Simulation summary

crystal	system	functional	remark	core-level C 1s binding energy (from the vacuum level of the adsorbate-free surface, calibrated to one measured line) [eV]
bare, unpassivated (1̄11) surface of the monoclinic polymorph of HfO₂	C atom (bonded to 4 F) of intact adsorbed CF4, areal coverage of 0.76 per square nanometer	PBEsol ΔSCF on r2SCAN+rVV10 geometries	its lab check passed, but had no case like this; less sure, as electrons probably drifted into a level that the hole pulls down	300.89